At the GGA-PBEsol level, indium incorporated on the zinc sublattice (site 1 of 5) in CdSSe₅Zn₅ (P3m1, no. 156) (1/15 substitution) (remark: doubtful: the moment doesn't fit the electron count, so bands are partly filled on this k-mesh) shows a net spin magnetic moment per cell of 0.875 μB and a largest single-site spin moment (m_max) of 0.175 μB.
According to r2SCAN+SOC, antimony incorporated on the selenium sublattice in CuGdOSe (P4/nmm, no. 129) (1/8 substitution) (remark: doubtful) has a net spin magnetic moment per cell of 55.62 μB, a largest single-site spin moment (m_max) of 6.725 μB and a largest magnitude of the atomic orbital moment μL of 0.002 μB.
According to vdW-DF, Ir substituting for V in tetragonal scheelite BiVO4 (I41/a) (1 in 4) (remark: doubtful) has a net spin magnetic moment per cell of 0.222 μB and a largest single-site spin moment (m_max) of 0.108 μB.
According to r2SCAN meta-GGA, a neutral missing arsenic atom (site 1 of 3) in As₃BGa₄Sb₂ (R3m, no. 160) (40-atom simulation cell) (remark: doubtful: the moment doesn't fit the electron count, so bands are partly filled on this k-mesh) has a net spin magnetic moment per cell of 0.556 μB and a largest single-site spin moment (m_max) of 0.089 μB.
At the GAM level, B substituting for Zn (site 2 of 2) in CdZn2Te3 (C2221) (1 in 8) (remark: doubtful) shows a net spin magnetic moment per cell of 0.108 μB and a largest single-site spin moment (m_max) of 0.020 μB.
According to r2SCAN+D3(BJ)-ATM, molybdenum incorporated on the tantalum sublattice in M-yttrium tantalate (C2/c, no. 15) (12.5% Mo substitution) has a net spin magnetic moment per cell of 1 μB and a largest single-site spin moment (m_max) of 0.546 μB.
At the HSE06 hybrid DFT level, carbon incorporated on the nitrogen sublattice in Fe₃NPt (Pm3̄m, no. 221) (12.5% C substitution) shows a net spin magnetic moment per cell of 74.61 μB and a largest single-site spin moment (m_max) of 3.038 μB.
At the r2SCAN meta-GGA level, bismuth incorporated on the tin sublattice (site 1 of 4) in ordered Sn₀.₂₅Si₀.₂₅Ge₀.₅ (P3m1, no. 156) (1/12 substitution) (remark: doubtful) shows a net spin magnetic moment per cell of 0.424 μB and a largest single-site spin moment (m_max) of 0.050 μB.
At the r2SCAN meta-GGA level, Re substituting for Mg in chalcopyrite MgSiP2 (I-42d) (6.25% Re) shows a net spin magnetic moment per cell of 1 μB and a largest single-site spin moment (m_max) of 0.370 μB.
At the GGA-PBEsol level, germanium incorporated on the gallium sublattice in Ga₃O₇V (R3m, no. 160) (1/9 substitution) shows a net spin magnetic moment per cell of 0.999 μB.
At the r2SCAN+rVV10 level, antimony incorporated on the germanium sublattice in GeLi₂S₄Sn (Cm, no. 8) (1/4 substitution) shows a net spin magnetic moment per cell of 1 μB and a largest single-site spin moment (m_max) of 0.211 μB.
At the BEEF-vdW level, gold incorporated on the silicon sublattice in zinc silicate-II (1/4 substitution) shows a net spin magnetic moment per cell of 0.999 μB and a largest single-site spin moment (m_max) of 0.275 μB.
According to rSCAN, a neutral missing cesium atom in cesium hexachloroantimonate (R3̄, no. 148) (32-atom simulation cell) has a net spin magnetic moment per cell of 0.998 μB and a largest single-site spin moment (m_max) of 0.042 μB.
According to r2SCAN meta-GGA, a neutral missing hydrogen atom (site 1 of 2) in beta-rubidium silanide (30-atom simulation cell) has a net spin magnetic moment per cell of 1 μB and a largest single-site spin moment (m_max) of 0.082 μB.
According to r2SCAN meta-GGA, a neutral missing cesium atom (10-fold site) in Cs₃H₅Pd (P4/mbm, no. 127) (36-atom simulation cell) (remark: doubtful) has a net spin magnetic moment per cell of 1 μB.
According to r2SCAN+rVV10, vanadium incorporated on the tin sublattice in stannite Cu₂HgSnTe₄ (1/4 substitution) (remark: doubtful: the moment doesn't fit the electron count, so bands are partly filled on this k-mesh) has a net spin magnetic moment per cell of 1.832 μB and a largest single-site spin moment (m_max) of 2.077 μB.
According to r2SCAN meta-GGA, nitrogen incorporated on the oxygen sublattice (5-fold site) in cesium iodate (Pmn2₁, no. 31) (1/18 substitution) has a net spin magnetic moment per cell of 1 μB and a largest single-site spin moment (m_max) of 0.696 μB.
At the GGA-PBEsol level, a neutral missing indium atom (site 1 of 2) in ordered In₀.₇₅Ga₀.₂₅N (P4̄m2, no. 115) (32-atom simulation cell) shows a net spin magnetic moment per cell of 2.917 μB and a largest single-site spin moment (m_max) of 0.586 μB.
At the r2SCAN+rVV10 level, a neutral missing cesium atom in CoCsK₂O₂ (I4/mmm, no. 139) (30-atom simulation cell) shows a net spin magnetic moment per cell of 11 μB and a largest single-site spin moment (m_max) of 1.881 μB.
According to r2SCAN+D3(BJ), fluorine incorporated on the oxygen sublattice (6-fold site) in BiLi₃O₄ (P2/c, no. 13) (6.25% F substitution) has a net spin magnetic moment per cell of 1 μB and a largest single-site spin moment (m_max) of 0.250 μB.
According to GGA-PBEsol, chlorine incorporated on the oxygen sublattice (next to 1 H and 1 Se) in potassium hydrogen selenite (P1̄, no. 2) (1/12 substitution) has a net spin magnetic moment per cell of 1 μB and a largest single-site spin moment (m_max) of 0.226 μB.
According to r2SCAN meta-GGA, a neutral Si vacancy (site 2 of 2) in MgBeSi2As4 (I-4) (64-atom cell) has a net spin magnetic moment per cell of 2 μB and a largest single-site spin moment (m_max) of 0.196 μB.
At the r2SCAN+D3(BJ) level, chlorine incorporated on the oxygen sublattice (site 4 of 6) in Ca₂LaO₆Ru (Pc, no. 7) (1/24 substitution) (remark: not the ground state) shows a net spin magnetic moment per cell of 11 μB and a largest single-site spin moment (m_max) of 1.788 μB.
According to MS1, chromium incorporated on the gallium sublattice (site 1 of 2) in 2H ε-gallium selenide (1/16 substitution) (remark: doubtful: the moment doesn't fit the electron count, so bands are partly filled on this k-mesh) has a net spin magnetic moment per cell of 3.111 μB and a largest single-site spin moment (m_max) of 3.255 μB.